Simulation summary

TiRhCu2 (I4/mmm), +3% uniaxial strain along [100]
functional: LDA (VWN)
density of states within about 0.2 eV of the Fermi level: 0.436 states/eV per atom
mean Fermi velocity: 3.687 10⁵ m/s

Cu3Al2GaSe6 (C2)
functional: GAM
remark: doubtful: it includes the strain energy of another functional's geometry
formation energy: -0.2 eV/atom

Ir2Rh4Al3Ga3 (Pmmm), +0.8% uniaxial strain along [100]
functional: HSE
remark: doubtful: the average over energy may be far from the value at the Fermi level itself, and can even change the other way
density of states within about 0.4 eV of the Fermi level: 0.234 states/eV per atom

AsCNbZr (P-3m1, No. 164), ordered P-3m1 structure with 10% unlike-atom pairs
functional: r²SCAN
density of states within about 0.4 eV of the Fermi level: 0.209 states/eV per atom

Cu2O3Sr (Pmmn, No. 59), ε_[001] = -1%, uniaxial
functional: PBEsol+DMFT
largest lasting moment of a d shell in the paramagnet: 0.792 μB
largest instantaneous moment of a d shell: 0.919 μB

BaCaSb (P4/nmm)
functional: PET-MAD-S 1.6 (machine-learned potential)
formation energy: -1.1 eV/atom

S2Se5TeZr4 (P3m1, No. 156), (0001) biaxial strain, ε∥ = -1.5%, ε⊥ = 0
functional: r²SCAN+D3(BJ)
computed band gap: 0.0 eV

HfZrSeO5 (Pm), -1.5% uniaxial strain along [010], other dimensions held
functional: HSE06+D3
mean distance to the nearest neighbour: 1.906 Å
shortest distance from Hf to its first shell of neighbours: 2.126 Å
longest distance from Hf to its first shell of neighbours: 2.192 Å